compound & space group & theory & magnetic moment per atom [μB/atom] \\
\hline
NiPtAl2 & P21 & r2SCAN meta-GGA & 0.00 \\
NbPbS$_2$ & P3m1 & r2SCAN meta-GGA & 0.01 \\
RhNa$_3$F$_6$ & P2$_1$/c & r2SCAN+rVV10 & 0.00 \\
La$_2$BaC$_6$ & Fmmm & r2SCAN+rVV10 & 0.00 \\
NiNbSi & Pnma & r2SCAN meta-GGA & 0.00 \\
Ag$_2$BaSiSe$_4$ & I$\bar{4}$2m & r2SCAN meta-GGA & 0.00 \\
GaIr$_2$La$_2$ & Cmce & r2SCAN meta-GGA & 0.00 \\
cesium silicofluoride (Cs$_2$SiF$_6$) & Fm$\bar{3}$m & r2SCAN meta-GGA & 0.00 \\
lanthanum rhodium oxide (LaRhO$_3$) & R$\bar{3}$c & r2SCAN meta-GGA & 0.00 \\
NiCu2Zn & P4/mmm & r2SCAN meta-GGA & 0.00 \\
Zn3(BO3)2 & Pnnm & r2SCAN meta-GGA & 0.00 \\
ZrCuTe$_2$ & P3m1 & r2SCAN+rVV10 & 0.18 \\
Tl$_5$Pd$_{11}$ & I4/mmm & r2SCAN meta-GGA & 0.00 \\
Sn$_2$Pt$_2$Cs & I4/mmm & DFT (PBE) & 0.00 \\
Hg$_4$SiO$_4$ & I4$_1$/a & r2SCAN+rVV10 & 0.00 \\
GaLiSi$_2$N$_4$ & I$\bar{4}$2m & r2SCAN meta-GGA & 0.00 \\
vacancy-ordered double perovskite cesium hexaiodotitanate & - & r2SCAN+rVV10 & 0.00 \\
CuReZrHf & F$\bar{4}$3m & r2SCAN+rVV10 & 0.00 \\
Be$_{15}$HgS$_{16}$ & I$\bar{4}$3m & r2SCAN meta-GGA & 0.00 \\
Li3CaAlTe2Se2 & Pnma & r2SCAN+rVV10 & 0.00 \\
alpha-zinc metaphosphate & - & r2SCAN meta-GGA & 0.00 \\
Sn$_2$OIF & Cmme & r2SCAN+rVV10 & 0.00 \\
AlIr$_7$ & Fm$\bar{3}$m & DFT (PBEsol) & 0.00 \\
Ir$_2$Ra & Fd$\bar{3}$m & DFT (PBE) & 0.00 \\
La3GdO6 & Pm & r2SCAN meta-GGA & 0.00 \\
hexagonal antiperovskite Ba$_3$LiN & - & DFT (PBE) & 0.00 \\
tetragonal yttrium oxide chloride & P4/nmm & r2SCAN meta-GGA & 0.00 \\
Sn$_2$CdNp & P4/mmm & r2SCAN meta-GGA & 0.00 \\
Co$_2$K$_2$O$_3$ & C2 & r2SCAN+U & 0.00 \\
Y2AsI2 & R-3m & vdW-DF-cx & 0.00 \\
UFe8Al4 & I4/mmm & r2SCAN meta-GGA & 1.22 \\
HfNF & P2$_1$/c & DFT (PBEsol) & 0.00 \\